Co1 Fe1 Pd4 Ta2 (space group No. 65)
functional: LDA
computed band-gap energy: 0.00 eV

Se1 Te2 Zn3 (space group No. 186)
functional: GW (G0W0@r2SCAN)
computed band-gap energy: 1.79 eV

Ca4 O1 P1 Sb1 (space group No. 107)
functional: HSE06
computed band-gap energy: 1.90 eV

Au1 In1 Sn1 (space group No. 129)
functional: HSEsol
computed band-gap energy: 0.00 eV